Calculated properties

| Compound | Symmetry | Method | Remark | Result | experiment |
|---|---|---|---|---|---|
| Ru₃FePrSi₄ | I4/mmm | DFT-r2SCAN | - | compression modulus 166 GPa | - |
| chalcopyrite ZnSiSb₂ | - | r2SCAN+rVV10 | - | ρ 5.16 g cm⁻³; energy relative to competing phases 40 meV atom⁻¹; cohesive energy E_c 3.02 eV/atom | - |
| BeBaAsH | P3m1 | DFT-PBE | - | formation enthalpy -0.69 eV/atom | - |
| barium manganese niobate | P-3m1 | DFT-PBE | - | ρ 6.18 g cm⁻³; energy relative to competing phases -5 meV atom⁻¹; cohesive energy E_c 6.18 eV/atom | density 6.337 g/cm³ (perovskite, theoretical density from lattice constants) |
| MnNi₂F₆ | P4₂/mnm | r2SCAN+U | - | formation enthalpy -2.52 eV/atom | - |
| PtBi₂O₂Br₄ | C2/m | r2SCAN+rVV10 | - | formation enthalpy -0.92 eV/atom | - |
| HgSr₂F₆ | P-3m1 | DFT-r2SCAN | - | average volume per atom 15.5 Å³ per atom | - |
| KZnBi | P63/mmc | DFT-r2SCAN | - | compression modulus 24 GPa | - |
| SnCaLi₂S₄ | I-42m | DFT-HSE06 | - | calculated band gap 3.49 eV | - |
| brucite (MDH) | - | DFT-r2SCAN | - | formation enthalpy -1.87 eV/atom | formation enthalpy -924.5 kJ/mol (brucite, 298 K, calorimetry) |
| Mo₂NpK₃O₁₀ | P-1 | DFT-r2SCAN | the magnetic order is undecided | largest atomic magnetic moment 1.56 μB; saturation magnetisation μ_0M_s 0.00 T; min(E_non-FM) − E_FM 0.0 meV per magnetic atom | - |
| MoVF₆ | Imma | r2SCAN+U | - | average volume per atom 19.1 Å³ per atom | - |
| Cu3Fe2Te2O12 | P1 | DFT-r2SCAN | - | formation enthalpy -1.05 eV/atom | - |
| LiSiBO₄ | C222₁ | DFT-r2SCAN | - | formation enthalpy -2.75 eV/atom | - |
| MnRuH3 | R-3c | DFT-r2SCAN | - | largest atomic magnetic moment 3.78 μB; saturation magnetisation μ_0M_s 0.00 T; magnitude of the spin polarisation of the Fermi-level density of states 0.0 %; min(E_non-FM) − E_FM -148.9 meV per magnetic atom | - |
| NbSeBr | R3m | r2SCAN+rVV10 | - | net magnetization 0.00 μB per atom | - |